Formula & System & Method & Remark & Result \\
\hline
a-InGaZnO$_4$ cooled at a rate of 3 × 10¹² K/s & Zn atom (bonded to 4 O at 1.88 to 2.36 Å), defect-free, melt-quenched sample 3 & HSE06 on r²SCAN geometries & such values missed their lab check; a learned potential made the glass & quadrupole coupling C_Q of ⁶⁷Zn 39.9 MHz \\
amorphous In-Zn-O with In:Zn = 1:1 & Zn atom (bonded to 4 O; 3.76 Å from the defect) at an O vacancy holding one H (charge -1; as H on metal; the missing O was bonded to 3 In and 1 Zn; nearest metals In at 1.7 Å, In at 2.3 Å, In at 2.5 Å, In at 2.5 Å and Zn at 3.5 Å) & LAK on r²SCAN geometries & such values missed their lab check; a learned potential made the glass; it may ionize in a larger cell; metals trap two of the electrons, and in HSE06 such forms are almost never as stable as charge +1 & quadrupole coupling C_Q of ⁶⁷Zn 26.1 MHz \\
amorphous Ga-Zn-O with Ga:Zn = 1:5 & Zn atom (bonded to 4 O; 3.51 Å from the defect) at an O vacancy (charge +2; the missing O was bonded to 1 Ga and 3 Zn; nearest metals Zn at 2.3 Å, Zn at 2.4 Å, Ga at 2.7 Å, Zn at 2.7 Å and Zn at 3.2 Å) & LAK on r²SCAN geometries & such values missed their lab check; a learned potential made the glass & quadrupole coupling C_Q of ⁶⁷Zn 11.9 MHz \\
amorphous In-Ga-Zn oxide (In:Ga:Zn = 3:1:2) & Zn atom (bonded to 4 O; to 5 O without the defect; 3.53 Å from the defect) at an O vacancy (charge +2; the missing O was bonded to 2 In and 1 Ga; nearest metals In at 2.2 Å, In at 2.5 Å, Ga at 3.0 Å, Ga at 3.1 Å and In at 3.3 Å) & HSE06 on r²SCAN geometries & such values missed their lab check; a learned potential made the glass; includes a lasting rearrangement of the glass & quadrupole coupling C_Q of ⁶⁷Zn -28.6 MHz \\
a-In–Ga–Zn–O with cation ratio In:Ga:Zn = 2:1:1 & Zn atom (bonded to 5 O; 2.59 Å from the defect) at interstitial H (charge +1; as a hydroxyl; nearest metals Zn at 2.4 Å, In at 2.6 Å, Zn at 2.6 Å, Ga at 2.7 Å and In at 2.8 Å) & r2SCAN & such values missed their lab check; a learned potential made the glass; includes a lasting rearrangement of the glass & quadrupole coupling C_Q of ⁶⁷Zn 7.5 MHz; field-gradient asymmetry η 0.83 \\
a-In–Ga–Zn–O with cation ratio In:Ga:Zn = 2:1:2 & Zn atom (bonded to 4 O; 3.72 Å from the defect) at interstitial H (charge -1; as H on metal; nearest metals Zn at 1.6 Å, Ga at 1.8 Å, In at 3.0 Å, Zn at 3.5 Å and In at 3.5 Å) & r2SCAN & such values missed their lab check; a learned potential made the glass; usually not the lowest form at this charge; includes a lasting rearrangement of the glass & quadrupole coupling C_Q of ⁶⁷Zn 13.1 MHz; field-gradient asymmetry η 0.36 \\
a-In–Ga–Zn–O with cation ratio In:Ga:Zn = 2:2:1 & Zn atom (bonded to 4 O at 1.89 to 2.16 Å), defect-free, melt-quenched sample 6 & r²SCAN with semicore states & such values missed their lab check; a learned potential made the glass & quadrupole coupling C_Q of ⁶⁷Zn 29.9 MHz \\
a-In–Ga–Zn–O with cation ratio In:Ga:Zn = 5:1:6 & Zn atom (bonded to 4 O; 2.80 Å from the defect) at an O vacancy (charge +2; the missing O was bonded to 1 In, 1 Ga and 2 Zn; nearest metals In at 2.2 Å, Zn at 2.6 Å, Zn at 2.8 Å, Ga at 2.9 Å and Zn at 3.0 Å) & HSE06 on r²SCAN geometries & such values missed their lab check; a learned potential made the glass; the structure isn't a minimum in HSE06 & quadrupole coupling C_Q of ⁶⁷Zn 30.7 MHz \\
amorphous In-Zn-O with In:Zn = 1:3 & Zn atom (bonded to 3 O at 1.91 to 1.95 Å), defect-free, melt-quenched sample 3 & LAK on r²SCAN geometries & such values missed their lab check; a learned potential made the glass & quadrupole coupling C_Q of ⁶⁷Zn 46.5 MHz \\
a-In–Ga–Zn–O with cation ratio In:Ga:Zn = 5:1:3 & Zn atom (bonded to 3 O; to 4 O without the defect; 1.77 Å from the defect) at an O vacancy (charge 0; the missing O was bonded to 2 In and 2 Zn; nearest metals In at 1.4 Å, Zn at 1.8 Å, Zn at 2.6 Å, In at 2.6 Å and Zn at 3.1 Å) & LAK on r²SCAN geometries & such values missed their lab check; a learned potential made the glass & quadrupole coupling C_Q of ⁶⁷Zn -6.9 MHz \\
a-In–Ga–Zn–O with cation ratio In:Ga:Zn = 4:2:3 & Zn atom (bonded to 4 O; 3.83 Å from the defect) at an O vacancy holding one H (charge -1; as H on metal; the missing O was bonded to 2 In and 2 Zn; nearest metals Zn at 1.8 Å, Zn at 1.9 Å, In at 2.1 Å, In at 2.5 Å and Zn at 3.6 Å) & LAK on r²SCAN geometries & such values missed their lab check; a learned potential made the glass; it may ionize in a larger cell; metals trap two of the electrons, and in HSE06 such forms are almost never as stable as charge +1 & quadrupole coupling C_Q of ⁶⁷Zn 35.1 MHz \\
a-In–Ga–Zn–O with cation ratio In:Ga:Zn = 1:3:6 & Zn atom (bonded to 4 O; 3.72 Å from the defect) at interstitial H (charge -1; as a hydroxyl; nearest metals Zn at 2.4 Å, Zn at 2.4 Å, Zn at 2.6 Å, Ga at 2.7 Å and Ga at 2.8 Å) & HSE06 on r²SCAN geometries & such values missed their lab check; a learned potential made the glass; metals trap two of the electrons, and in HSE06 such forms are almost never as stable as charge +1; includes a lasting rearrangement of the glass & quadrupole coupling C_Q of ⁶⁷Zn 33.1 MHz \\
amorphous In-Ga-Zn oxide (In:Ga:Zn = 1:3:2) & Zn atom (bonded to 4 O at 1.98 to 2.12 Å), defect-free, quenched sample 2 & LAK on r²SCAN geometries & such values missed their lab check; a learned potential made the glass & quadrupole coupling C_Q of ⁶⁷Zn -20.8 MHz \\
a-In–Ga–Zn–O with cation ratio In:Ga:Zn = 1:1:4 & Zn atom (with a share of the trapped electrons; neighbours O at 1.92, 1.96 and 1.98 Å; nearest metal Ga at 2.41 Å; 2.19 Å from the defect) at interstitial H (charge -1; as a hydroxyl; nearest metals Zn at 2.2 Å, Zn at 2.4 Å, Zn at 2.4 Å, Ga at 2.6 Å and In at 2.9 Å) & HSE06 on r²SCAN geometries & such values missed their lab check; a learned potential made the glass; it may ionize in a larger cell; metals trap two of the electrons, and in HSE06 such forms are almost never as stable as charge +1 & quadrupole coupling C_Q of ⁶⁷Zn 15.1 MHz; field-gradient asymmetry η 0.66 \\
a-In–Ga–Zn–O with cation ratio In:Ga:Zn = 1:1:2 & Zn atom (bonded to 4 O; 2.65 Å from the defect) at interstitial H (charge -1; as a hydroxyl; nearest metals Zn at 2.5 Å, Zn at 2.5 Å, Zn at 2.6 Å, Ga at 2.7 Å and In at 2.8 Å) & LAK on r²SCAN geometries & such values missed their lab check; a learned potential made the glass; metals trap two of the electrons, and in HSE06 such forms are almost never as stable as charge +1; includes a lasting rearrangement of the glass; the sign means little, as η is near 1 & quadrupole coupling C_Q of ⁶⁷Zn 8.6 MHz \\
amorphous In-Ga-Zn oxide (In:Ga:Zn = 1:2:1) & Zn atom (bonded to 4 O; 2.49 Å from the defect) at an O vacancy holding two H (charge +2; as one H on metal and a hydroxyl; the missing O was bonded to 1 In, 2 Ga and 1 Zn; nearest metals Zn at 1.8 Å, In at 2.0 Å, Ga at 2.4 Å, Ga at 2.8 Å and Ga at 3.2 Å) & r2SCAN & such values missed their lab check; a learned potential made the glass; includes a lasting rearrangement of the glass & quadrupole coupling C_Q of ⁶⁷Zn 14.0 MHz; field-gradient asymmetry η 0.19 \\